Relaxed structures from a DFT study of an O vacancy near the interface of HfO2/SiO2 on Si(001) (model 2)

They can include metastable forms and reference structures, such as a clean host or a free molecule. Learned potentials proposed many of the starting structures, and made any amorphous part.

A periodic cell (H8Hf66O259Si244, charge +2), relaxed in HSE06:
577
Lattice="10.8885 10.8885 0 -10.8885 10.8885 0 -0.2638 -0.329 39.0348" pbc="T T T"
O -2.944 7.982 0.198
O 7.931 7.98 0.192
O 2.713 8.065 0.249
O 2.654 13.47 0.338
O 2.711 18.96 0.269
O -8.223 13.455 0.359
Si 1.623 6.897 0.604
Si -1.883 9.166 0.609
Si 9 9.17 0.551
Si 7.342 12.513 0.638
Si 1.623 17.788 0.616
Si -1.924 3.433 0.737
Si -4.057 6.869 0.662
Si 6.811 6.889 0.683
Si -7.065 9.184 0.747
Si 3.817 9.183 0.741
Si 1.558 12.328 0.733
Si -3.565 12.511 0.708
Si -9.306 12.301 0.752
Si -1.944 14.322 0.761
Si -7.152 14.599 0.805
Si 3.736 14.599 0.805
Si -0.136 18.916 1.75
Si -0.127 8.018 1.768
Si -2.872 5.235 1.914
Si -5.446 13.417 1.893
Si 5.453 13.405 1.86
Si -2.887 16.136 1.923
Si -0.121 2.523 1.963
Si 2.649 10.73 2.032
Si 8.079 10.757 2.036
Si -0.13 13.422 1.976
Si 2.603 5.313 2.065
Si -5.535 8.017 2.07
Si 5.344 8.038 2.089
Si -8.221 10.719 2.061
Si -2.814 10.749 2.086
Si 2.602 16.198 2.071
Si -1.439 6.625 3.213
Si -1.443 17.526 3.207
Si 1.199 3.939 3.343
Si 1.207 9.346 3.271
Si -6.807 12.086 3.332
Si 4.08 12.085 3.307
Si -4.209 14.815 3.342
Si 6.683 14.804 3.322
Si 1.202 20.227 3.271
Si 4.006 6.628 3.407
Si -4.212 9.413 3.411
Si 6.686 9.435 3.397
Si -1.375 12.034 3.407
Si 9.509 12.03 3.386
Si 1.197 14.832 3.351
Si 4.011 17.512 3.402
Si -2.784 7.993 4.639
Si -8.234 13.463 4.643
Si 2.659 13.461 4.635
Si -2.786 18.893 4.633
Si -0.133 5.307 4.686
Si 2.594 8.014 4.666
Si -0.051 10.677 4.743
Si -2.799 13.446 4.67
Si 8.09 13.441 4.658
Si -5.538 16.147 4.741
Si 5.356 16.138 4.73
Si -0.137 16.205 4.685
Si 2.595 18.897 4.663
Si -0.057 21.566 4.734
Si -5.549 10.746 4.775
Si 5.339 10.756 4.763
Si -1.467 3.922 6.039
Si -4.148 6.637 6.024
Si 1.258 6.648 6.035
Si -9.57 12.08 6.022
Si 1.326 12.08 6.024
Si -1.466 14.818 6.043
Si -4.148 17.536 6.024
Si 1.259 17.537 6.036
Si -1.446 9.334 6.061
Si -6.938 9.359 6.057
Si 3.957 9.363 6.052
Si -4.15 12.108 6.067
Si 6.736 12.112 6.061
Si -6.908 14.8 6.074
Si 3.984 14.798 6.068
Si -1.447 20.227 6.06
Si -0.064 2.556 7.366
Si -2.811 5.285 7.407
Si 2.621 5.297 7.405
Si -5.537 7.989 7.378
Si -0.08 7.989 7.421
Si 5.352 7.995 7.379
Si -8.258 10.73 7.428
Si -2.804 10.723 7.406
Si 2.637 10.73 7.427
Si 8.081 10.727 7.403
Si -0.06 13.446 7.364
Si -5.51 13.461 7.425
Si 5.38 13.463 7.423
Si -2.813 16.18 7.407
Si 2.623 16.183 7.403
Si -0.079 18.882 7.42
Si 1.273 3.922 8.748
Si -4.172 9.343 8.741
Si 6.717 9.347 8.742
Si -1.425 12.096 8.738
Si 9.459 12.097 8.74
Si 1.276 14.809 8.749
Si -1.446 6.631 8.765
Si 3.995 6.65 8.769
Si 1.273 9.36 8.779
Si -6.868 12.082 8.753
Si 4.024 12.084 8.753
Si -4.155 14.833 8.79
Si 6.734 14.833 8.792
Si -1.445 17.524 8.763
Si 3.994 17.536 8.771
Si 1.269 20.252 8.783
Si -2.741 2.598 10.129
Si -0.098 5.267 10.116
Si -2.805 7.993 10.116
Si -5.518 10.708 10.094
Si -0.121 10.703 10.112
Si 5.372 10.712 10.096
Si -8.22 13.464 10.084
Si -2.741 13.484 10.125
Si 2.671 13.461 10.086
Si -5.531 16.188 10.14
Si -0.097 16.156 10.112
Si 5.359 16.187 10.143
Si -2.804 18.885 10.115
Si -0.125 21.596 10.115
Si 2.647 8.019 10.153
Si 2.645 18.907 10.153
Si -9.615 12.096 11.371
Si -4.115 12.069 11.387
Si 1.278 12.087 11.37
Si 6.772 12.074 11.389
Si 1.241 6.632 11.46
Si -4.149 6.65 11.499
Si -1.479 9.349 11.51
Si -6.857 9.387 11.509
Si 4.033 9.388 11.507
Si -6.866 14.798 11.487
Si 4.023 14.798 11.489
Si -4.147 17.538 11.495
Si 1.238 17.523 11.46
Si -1.483 20.241 11.511
Si -1.404 3.955 11.567
Si -1.403 14.842 11.561
Si 0.041 2.542 12.826
Si 2.616 5.285 12.795
Si -8.291 10.791 12.76
Si -2.842 10.753 12.843
Si 2.602 10.786 12.766
Si 8.046 10.761 12.843
Si -5.428 13.397 12.76
Si 0.039 13.423 12.814
Si 5.459 13.399 12.766
Si 2.613 16.174 12.793
Si -2.827 5.313 12.929
Si -5.451 8.047 12.873
Si -0.13 7.958 12.86
Si 5.443 8.051 12.866
Si -2.828 16.197 12.924
Si -0.136 18.848 12.858
Si -1.38 1.199 14.114
Si 4.032 6.637 14.081
Si 1.282 9.367 14.095
Si -1.377 12.082 14.108
Si -6.901 12.152 14.086
Si 3.987 12.152 14.093
Si 4.019 17.527 14.091
Si 1.274 20.266 14.086
Si -4.138 14.709 14.236
Si 6.747 14.718 14.239
Si 1.393 14.751 14.241
Si 1.398 3.87 14.256
Si -4.202 9.485 14.326
Si 6.681 9.496 14.321
Si -1.522 6.703 14.357
Si -1.534 17.595 14.354
Si -5.903 15.8 15.307
Si 4.976 15.799 15.313
Si -0.33 4.955 15.405
Si -8.06 8.194 15.355
Si 2.843 8.179 15.359
Si -0.21 10.558 15.43
Si -7.465 14.015 15.424
Si 3.412 14.014 15.427
Si -0.339 15.837 15.377
Si -0.218 21.445 15.434
Si -2.486 2.68 15.54
Si -5.988 10.554 15.531
Si 4.897 10.555 15.543
Si -2.481 13.557 15.54
Si -2.568 8.477 15.7
Si 8.302 8.485 15.698
O -1.441 3.875 15.917
O -7 9.318 15.901
O 3.893 9.311 15.906
O -1.445 14.76 15.908
O -1.33 9.496 16.012
O -1.335 20.377 16.013
O 2.158 7.444 16.642
H -10.454 11.191 16.613
H 0.44 11.199 16.607
O 2.112 18.381 16.639
H 5.288 5.269 16.724
H 5.279 16.152 16.73
O 0.419 16.281 16.731
O 0.402 5.404 16.774
O 8.075 12.798 16.944
O -5.783 11.298 16.982
O 5.086 11.293 17
O -2.79 12.785 16.951
O -7.047 13.61 16.996
O 3.823 13.606 16.999
O -3.239 8.33 17.218
O 7.6 8.362 17.201
Si 1.203 6.532 17.537
Si 1.189 17.414 17.511
Si -6.189 12.58 17.895
Si 4.681 12.582 17.906
O 0.083 7.505 18.19
O 0.046 18.323 18.204
Si -3.228 12.357 18.445
Si 7.645 12.381 18.445
O 2.116 16.568 18.548
O 2.083 5.697 18.622
Si -3.256 9.107 18.637
Si 7.604 9.13 18.628
O -3.227 10.715 18.552
O 7.635 10.743 18.557
O -4.755 12.944 18.608
O 6.114 12.964 18.609
O -6.952 7.438 19.093
O 3.91 7.435 19.156
O -7.239 12.386 19.151
O 3.625 12.388 19.158
O -6.677 9.959 19.383
O 4.145 9.956 19.439
O -2.202 2.11 19.542
O -1.998 8.547 19.546
O -4.516 8.552 19.527
O 6.341 8.574 19.521
O -1.999 19.478 19.485
Si -0.47 7.946 19.618
O -2.204 12.946 19.566
Si -0.511 18.828 19.61
Si 3.084 17.094 19.702
Si 3.06 6.208 19.779
Si -6.09 8.55 19.878
Si 4.776 8.561 19.918
Si -7.182 11.216 20.224
O 4.153 5.165 20.313
Si 3.651 11.236 20.252
O 4.164 16.052 20.251
O 0.601 19.693 20.333
O 0.607 8.822 20.373
O -0.809 6.607 20.528
O -0.361 14.704 20.589
O -0.868 17.502 20.551
O -0.284 3.768 20.708
O -4.123 5.871 20.693
O -0.12 1.08 20.847
Si -1.162 2.373 20.789
Si -1.204 13.31 20.816
O -4.115 16.736 20.775
O -8.588 10.751 20.943
O 2.057 17.487 20.929
O 2.046 6.597 21.023
O 2.251 10.808 20.999
O -0.142 12.051 21.029
Si -5.448 5.15 21.238
Si -5.461 16.029 21.303
O -6.582 8.395 21.436
Hf -2.605 6.809 21.532
O 4.306 8.399 21.486
O -6.215 11.543 21.466
O 4.613 11.577 21.494
O 5.615 14.48 21.607
Hf -2.6 17.646 21.644
O 7.032 10.492 21.747
O -5.275 14.483 21.693
Hf 2.016 19.426 21.728
Hf 1.984 8.543 21.806
O -3.766 10.505 21.804
Si -9.854 11.423 21.82
Hf 0.288 16.174 21.794
Hf 0.24 5.313 21.878
Si 1.039 11.472 21.953
O -1.96 2.365 22.2
O -2.062 13.394 22.202
O -1.724 19.551 22.267
O -1.697 8.636 22.396
Si -5.104 11.134 22.518
Si 5.732 11.132 22.52
O -1.763 5.506 22.64
O -4.002 7.992 22.645
O 1.623 1.676 22.748
O 6.882 7.987 22.669
Si 7.764 9.384 22.689
O -10.159 10.064 22.698
O -5.766 5.764 22.774
O 5.104 5.775 22.825
Si -3.102 9.373 22.77
O 0.724 10.071 22.769
O -1.676 16.383 22.769
O 1.664 12.537 22.945
O 0.642 18.294 23.007
O 0.602 7.427 23.122
O 0.035 14.704 23.097
O 2.106 15.951 23.156
O -0.025 3.981 23.338
O 2.039 5.082 23.323
O -7.892 8.235 23.54
O -4.754 12.417 23.458
O 6.098 12.418 23.455
Hf 5.378 14.468 23.521
Hf 4.969 7.735 23.637
Hf -5.88 7.776 23.634
O 2.982 8.218 23.58
Hf -5.451 14.443 23.62
O -5.411 10.026 23.699
O 5.454 10.025 23.71
Hf -1.797 3.349 23.923
Hf -1.742 14.327 23.911
Hf 1.65 3.143 24.071
O 8.201 10.094 24.074
Hf 1.653 14.143 24.129
Hf -0.435 19.8 24.057
O -3.734 4 24.202
Hf -0.432 8.979 24.166
O -2.682 10.051 24.184
O -7.183 13.675 24.276
O 3.717 13.676 24.309
O -3.669 14.948 24.286
Hf 2.027 17.505 24.471
Hf 1.98 6.646 24.605
O -1.866 18.693 25.041
O -0.035 2.33 25.203
O -6.966 6.583 25.151
O 3.876 6.63 25.222
Hf -4.171 11.334 25.241
Hf 6.749 11.277 25.185
O 8.269 12.715 25.235
O -0.098 13.428 25.245
O 6.218 7.516 25.339
O -4.658 7.683 25.335
O -2.595 12.831 25.272
O 0.184 10.536 25.439
O 0.702 16.179 25.385
O -1.665 7.954 25.547
O 0.167 21.149 25.482
O 0.735 18.747 25.637
O 0.956 8.237 25.663
O -1.75 4.204 25.86
O -5.665 15.314 25.856
O -1.764 15.476 25.924
O 2.018 3.522 26.049
O 0.69 5.679 25.954
O 5.173 15.216 25.966
O -5.06 12.92 26.102
O 2.127 14.326 26.141
O 5.854 12.764 26.223
Hf -0.851 17.311 26.154
Hf -1.031 0.834 26.289
Hf -3.698 3.598 26.276
Hf -1.077 11.84 26.299
O 5.834 9.998 26.44
Hf 3.955 13.567 26.391
Hf -7.014 13.668 26.368
Hf -3.711 14.557 26.377
Hf 7.56 8.568 26.49
O -5.124 10.118 26.494
O 8.271 10.471 26.554
O -2.656 10.616 26.633
Hf -5.639 6.354 26.708
Hf -3.369 8.679 26.689
Hf 5.198 6.331 26.766
Hf 0.078 3.794 26.907
Hf -0.432 7.068 26.893
Hf 0.308 14.703 26.996
O -3.79 5.538 27.054
Hf 1.575 9.988 27.067
O 2.841 11.69 27.053
O -7.665 11.895 27.112
Hf -9.583 9.508 27.241
O -7.713 8.645 27.341
O 3.258 8.81 27.38
O -4.037 16.174 27.548
O -1.918 18.44 27.55
O -1.193 2.297 27.673
O -1.144 13.366 27.683
O 0.073 0.077 27.934
O -4.786 7.93 27.916
O -0.104 16.502 27.901
O 6.205 7.928 27.963
O 0.066 11.038 27.969
O -0.876 5.365 28.081
O 3.801 6.187 28.223
O -1.912 7.902 28.163
Hf 4.885 9.919 28.206
Hf -6.307 10.006 28.188
O 0.758 8.109 28.274
O -3.616 13.713 28.301
O 7.221 14.113 28.277
O 3.804 14.16 28.323
O -7.053 14.349 28.288
O 4.095 16.92 28.373
O 1.06 2.779 28.48
O 1.156 13.65 28.527
O 0.811 18.961 28.531
Hf -2.841 5.095 28.849
O 4.751 11.798 28.949
Hf -8.072 12.668 29.039
Hf 2.77 7.724 29.144
O -4.348 10.129 29.123
O -8.485 10.262 29.108
Hf 2.774 12.504 29.088
O 6.604 10.139 29.336
O 2.393 10.266 29.295
O -6.222 11.769 29.252
Hf -0.923 18.041 29.332
Hf 2.813 18.429 29.258
Hf -0.379 1.464 29.442
Hf -0.454 12.494 29.379
Hf -4.27 12.203 29.538
Hf 6.659 12.46 29.504
Hf -3.709 15.405 29.533
O 8.597 11.834 29.682
O -6.46 8.571 29.762
O 4.451 8.565 29.801
O -2.212 11.678 29.781
O -1.998 16.361 29.772
O -4.096 6.233 29.852
Hf -0.684 8.152 29.942
Hf 4.083 4.712 29.952
O 5.898 5.996 29.998
Hf -4.462 8.178 30.04
Hf 4.151 15.408 29.951
Hf 6.412 8.044 30.11
O -5.235 14.111 30.237
O -2.376 19.242 30.197
O -2.406 4.082 30.446
O 5.603 13.963 30.356
O 2.707 6.09 30.469
O -9.382 12.14 30.487
O 1.292 12.093 30.501
O 2.737 16.761 30.476
O -2.492 8.563 30.639
O 10.473 10.46 30.732
O 2.925 3.22 30.751
O 1.42 8.2 30.801
O 2.903 13.953 30.801
O -0.486 6.408 30.887
O -0.465 9.993 30.895
O -0.129 17.338 31.023
O 1.91 19.088 31.015
Hf -9.27 10.187 31.126
O -0.444 13.79 31.059
O -0.304 2.755 31.224
Hf 1.562 10.203 31.228
Hf 8.461 10.365 31.163
O -3.076 14.763 31.4
Hf -2.526 10.469 31.485
O -3.91 12.112 31.506
O 6.975 12.146 31.516
Hf -1.209 15.665 31.609
Hf -1.048 4.638 31.677
O 6.722 9.324 31.755
O -4.353 9.528 31.769
Hf 1.489 2.658 32.048
Hf 1.342 13.613 32.027
O 4.977 15.65 31.985
O -7.556 10.413 32.062
O -6.036 15.631 32.133
Hf 1.591 6.542 32.181
Hf 1.617 17.415 32.225
O 3.158 9.912 32.314
Hf 5.764 13.508 32.343
Hf -4.822 13.801 32.325
O 0.966 4.632 32.418
O -5.361 7.424 32.419
O 5.577 7.377 32.466
O 0.838 15.474 32.477
O 4.4 12.182 32.782
O -9.77 11.584 32.904
O 1.116 11.624 32.91
O -6.192 12.456 32.936
Si -6.044 6.027 33.02
Si 4.769 6.061 33.09
Si -4.785 8.795 33.147
O 8.826 10.383 33.146
O 3.233 6.498 33.238
Si 6.226 8.727 33.177
O -2.069 5.001 33.275
Si -6.763 11.001 33.332
O -1.89 16.358 33.293
O 3.3 17.203 33.27
O -2.082 10.507 33.395
Si 3.995 10.737 33.41
O 0.474 7.513 33.492
O 0.643 18.433 33.589
O -5.776 9.82 33.886
O 5.206 9.771 33.88
O -3.519 8.485 34.109
O 6.305 14.105 34.125
O 7.457 8.454 34.174
O -4.37 14.298 34.158
O -5.156 5.76 34.329
O 1.575 2.589 34.374
Si -9.281 11.776 34.438
O 1.541 13.501 34.39
O 5.564 5.837 34.459
Si 8.601 9.596 34.547
Si 1.575 11.808 34.469
O -7.793 11.229 34.591
Si -2.393 9.547 34.674
O 3.02 11.133 34.665
Si -1.734 4.957 34.851
Si -1.667 16.108 34.863
O -0.689 3.721 35.032
Si -0.062 7.551 35.012
O -0.719 14.771 34.982
Si -4.587 4.472 35.135
Si 0.064 18.554 35.078
O -0.907 19.851 35.114
O -1.025 8.841 35.176
Si -4.529 15.509 35.194
O -1.005 6.284 35.359
Si 0.763 14.49 35.54
O -0.875 17.32 35.536
Si 0.814 3.518 35.558
O -10.2 11.281 35.644
O 0.601 11.321 35.632
O -3.087 4.732 35.68
O -3.048 15.941 35.666
O 1.609 4.877 35.754
O 7.968 10.447 35.786
O 1.618 15.81 35.773
O -3.045 10.322 35.932
O 1.223 7.458 36.018
O 1.332 18.453 36.108
O 5.334 15.189 36.398
O -5.444 15.213 36.476
Si 1.878 6.151 36.748
Si 1.907 17.081 36.776
O 0.779 2.628 36.891
O 3.491 6.188 36.933
O 0.656 13.577 36.859
Si 0.233 1.103 37.044
Si 0.14 12.046 37.028
O 3.518 17.103 36.969
O -1.454 11.986 37.132
O -1.361 1.093 37.16
Si 8.349 10.872 37.305
Si -2.591 10.855 37.39
Si 4.644 5.21 37.564
Si 4.655 16.092 37.552
O 1.094 5.904 38.15
O 7.109 11.562 38.107
O 8.962 9.622 38.154
O -1.894 9.658 38.242
O -3.826 11.543 38.189
O 1.109 16.794 38.164
O -5.098 6.031 38.346
O -10.009 11.312 38.341
O 0.814 11.378 38.318
H -1.811 3.501 38.389
O 5.715 6.083 38.393
H -1.847 14.372 38.405
O 3.924 4.108 38.467
O 3.947 15.006 38.482
H 4.183 9.442 38.564
H -6.71 9.45 38.569
